First-principles data

crystal & symmetry & method & remark & result \\
\hline
LaGdTl6 & P4/mmm & DFT-r2SCAN & - & La 5d partial density of states at the Fermi level per eV per La atom 0.70; La 4f partial density of states at the Fermi level per eV per La atom 0.12; Gd 5d partial density of states at the Fermi level per eV per Gd atom 0.73; Gd 4f partial density of states at the Fermi level per eV per Gd atom 0.061; Tl 6s partial density of states at the Fermi level per eV per Tl atom 0.066; Tl 6p partial density of states at the Fermi level per eV per Tl atom 0.33 \\
K6Na14ZnTl18 & Pm-3 & DFT-r2SCAN & - & energy above the convex hull 1 meV per atom; cohesive energy Ec 1.70 eV atom⁻¹; volumetric mass density 6.04 g/cm3; formation energy E_f calculated with spin–orbit coupling (SOC) -0.227 eV atom⁻¹ \\
LaAg2Zn5 & Immm & DFT-r2SCAN & - & lightness in the CIE L*a*b* color space 87; color coordinate a* -2; b* (CIELAB color) 7; C* (CIELAB color) 7 \\
PdAg5 & Immm & DFT-r2SCAN & - & average atomic basin volume of palladium from Bader analysis 18.2 Å^3; average atomic basin volume of silver from Bader analysis 17.0 Å^3 \\
Ag2Mo2O5(SeO3)2 & C2/c & r2SCAN shifted to the HSE06 gap & - & long-wavelength refractive index 2.19; clamped-ion dielectric permittivity ε(∞) 4.81; refractive index at 589 nm 2.29; long-wavelength Δn 0.174; Δn(589 nm) 0.193; Abbe coefficient 14 \\
Rb2MnFeCl6 & Immm & r2SCAN+U+rVV10 & - & E_VBM − E_VBM(opposite spin) 0.97 eV; CBM offset between the two spin channels 1.07 eV \\
K3GdAs2S8 & C2/c & r2SCAN+rVV10 & - & bulk modulus 19 GPa \\
La2Rh4InGa3 & P-4m2 & DFT-r2SCAN & - & elastic constant C11 164 GPa; elastic constant C12 92.5 GPa; elastic constant C13 101 GPa; elastic constant C33 174 GPa; elastic constant C44 23.6 GPa; elastic constant C66 35.6 GPa \\
Mn2TaSe6 & C2/m & r2SCAN+rVV10 & - & average volume per atom 21.9 Å³/atom \\
zinc phosphate & P21/c & DFT-r2SCAN & - & average atomic basin volume of zinc from Bader analysis 9.7 Å^3; average atomic basin volume of phosphorus from Bader analysis 2.7 Å^3; average atomic basin volume of oxygen from Bader analysis 13.8 Å^3 \\
C25H20Cl4O8S4Si & I-4 & r2SCAN+SOC & - & magnitude of the valence-band spin splitting 1 meV; conduction-band spin splitting Δc 0.00 meV \\
Nb2Ru5B2Sb & P4/mbm & DFT-r2SCAN & - & interband imaginary permittivity ε″ at 3 eV 25; interband imaginary permittivity ε″ at 5 eV 14 \\
Rb2NaAl3F12 & R-3m & DFT-r2SCAN & - & energy above the convex hull 7 meV per atom; cohesive energy Ec 4.97 eV atom⁻¹; volumetric mass density 3.35 g/cm3 \\
Sr12Zn5In & Immm & DFT-r2SCAN & - & magnetic moment 0.01 Bohr magnetons per atom \\
CaLaMnRuO6 & Pc & r2SCAN+U & - & mean atoms-in-molecules (AIM) charge on Ca 1.61 e; mean atoms-in-molecules (AIM) charge on La 2.16 e; mean atoms-in-molecules (AIM) charge on Mn 1.62 e; mean atoms-in-molecules (AIM) charge on Ru 2.02 e; mean atoms-in-molecules (AIM) charge on O -1.24 e \\
Cs2YPaSe4 & P2/m & r2SCAN+rVV10 & - & Y 4d partial density of states at the Fermi level per eV per Y atom 0.31; Pa 6d partial density of states at the Fermi level per eV per Pa atom 0.89; Pa 5f partial density of states at the Fermi level per eV per Pa atom 2.29; Se 4p partial density of states at the Fermi level per eV per Se atom 0.040 \\
K5LiAs2 & P63/mmc & r2SCAN+rVV10 & - & density-of-states mass of conduction electrons 0.20 mₑ; conduction band effective density of states Nc at 300 K 2.2e+18 cm⁻³; splitting between the lowest and second-lowest conduction bands 0.81 eV; hole effective mass mp* 4.1 mₑ; density of states effective mass of holes 11 mₑ; VB effective density of states at 300 K 9.5e+20 cm⁻³ \\
SrBi7Ti6O24 & P1 & DFT-r2SCAN & - & elastic constant C11 219 GPa; elastic constant C12 29.6 GPa; elastic constant C13 68.2 GPa; elastic constant C22 178 GPa; elastic constant C23 55.3 GPa; elastic constant C33 110 GPa \\
MgCo(OH)2Cl2 & P3m1 & r2SCAN+U+rVV10 & - & electron effective mass m* 36.00 mₑ \\
TiTaCo2 & Fm-3m & DFT-r2SCAN & - & Fermi-level density of states 0.87 per eV per atom \\
MgRh2P2 & I4/mmm & DFT-r2SCAN & - & average atomic basin volume of magnesium from Bader analysis 6.1 Å^3; average atomic basin volume of rhodium from Bader analysis 17.7 Å^3; average atomic basin volume of phosphorus from Bader analysis 16.2 Å^3 \\
Sc3RuPt2Ga3 & P-62m & DFT-r2SCAN & - & magnitude of the Ru quadrupole coupling constant 114 MHz; highest zero-field quadrupole resonance frequency of the Ru nuclei 34.3 MHz; gallium electric field gradient (Vzz) 5.01 ×10²¹ V/m²; asymmetry parameter η of the Ga EFG tensor 0.43; magnitude of the Ga quadrupole coupling constant 20.7 MHz; highest zero-field quadrupole resonance frequency of the Ga nuclei 10.7 MHz \\
FrRbAg2Te2 & P-3m1 & r2SCAN+rVV10 & - & average atomic basin volume of francium from Bader analysis 43.5 Å^3; average atomic basin volume of rubidium from Bader analysis 28.1 Å^3; average atomic basin volume of silver from Bader analysis 27.7 Å^3; average atomic basin volume of tellurium from Bader analysis 43.3 Å^3 \\
KCaNdCl6 & P-31c & DFT-HSE06 & 4f levels left out & calculated band gap Eg 6.42 eV \\
CaSn(BO3)2 & R-3 & DFT-HSE06 & - & calculated band gap Eg 5.88 eV \\
NiPdAs & P4/nmm & DFT-r2SCAN & - & formation enthalpy -0.31 eV atom⁻¹ \\
AgPd(BF4)F2 & P1 & DFT-r2SCAN & - & occupation n_2p per F atom 5.5; F 2p-band center vs. VBM (occupied states) -5.20 eV \\
Sc2HfFe9 & R-3m & DFT-r2SCAN & - & plasma frequency ωp 3.17 eV; √⟨v_F²⟩ 3.18 ×10⁵ m/s; bulk resistivity × electron mean free path 18.1 ×10⁻¹⁶ Ω m²; lowest free-carrier plasma energy 2.43 eV; Drude plasma energy (maximum over directions) 3.48 eV; resistivity scaling figure of merit ρλ for the best axis 15.3 ×10⁻¹⁶ Ω m² \\
Ca3MgZn8 & R3m & DFT-r2SCAN & - & reflectivity for light of wavelength 450 nm 76 %; reflectivity for light of wavelength 550 nm 72 %; reflectivity for light of wavelength 633 nm 76 %; reflectivity for light of wavelength 650 nm 76 % \\
Hf3Pd & P4/mmm & DFT-r2SCAN & - & elastic constant C11 213 GPa; elastic constant C12 70.0 GPa; elastic constant C13 115 GPa; elastic constant C33 140 GPa; elastic constant C44 79.1 GPa; elastic constant C66 50.4 GPa \\
Ag2ScInSe4 & I-4 & r2SCAN+rVV10 & - & average atomic basin volume of silver from Bader analysis 23.8 Å^3; average atomic basin volume of scandium from Bader analysis 12.7 Å^3; average atomic basin volume of indium from Bader analysis 20.8 Å^3; average atomic basin volume of selenium from Bader analysis 34.5 Å^3 \\
Sc2GaB2 & Cmmm & DFT-r2SCAN & - & scandium electric field gradient (Vzz) -1.34 ×10²¹ V/m²; asymmetry parameter η of the Sc EFG tensor 0.11; magnitude of the Sc quadrupole coupling constant 7.15 MHz; highest zero-field quadrupole resonance frequency of the Sc nuclei 1.53 MHz; gallium electric field gradient (Vzz) -2.45 ×10²¹ V/m²; asymmetry parameter η of the Ga EFG tensor 0.22 \\